First-principles data

c-Si, Ta_Si, charge 0, spin 1/2, about D2d symmetry, nucleus: Si with 3 Si at 2.35 Å and 1 Ta at 2.51 Å, 2.51 Å from the atom with the most spin, mean of 4 alike | PBEsol on HSE06 geometries (remark: the isotropic part lacks core polarization) | isotropic hyperfine constant a(²⁹Si) 20.2 MHz | silicon-29 dipolar hyperfine coupling constant (A∥ − A_iso)/2 0.51 MHz